Computed values

At the HSE06 level, Ti vacancy in CaSc2TiO6 (R3) shows a (4-/3-) CTL above the VBM of 2.04 eV and a (4-/3-) CTL below the CBM of 3.16 eV.
At the r²SCAN level, a layered antiperovskite Na4OI2(210) slab (outermost layer Na4OI2, subsurface Na4OI2) shows a surface energy γ of 0.38 J m-2.
At the r2SCAN with HSE06 band edges level, a B substitutional on C (BC) in T2-MgAl2C2 (under the most favorable growth conditions for the defect) shows a midgap formation energy of 1.16 eV.
At the r2SCAN with HSE06 band edges level, Ag on Zn's site in AgZn2GaO4 (I-42m) (in equilibrium with the phases into which the crystal would decompose) shows a formation energy E_f of the defect with charge +1 for a Fermi level at the top of the valence band of 0.91 eV, a formation energy E_f of the defect with charge 0 for a Fermi level at the top of the valence band of 0.81 eV and a formation energy E_f of the defect with charge -1 for a Fermi level at the top of the valence band of 2.08 eV.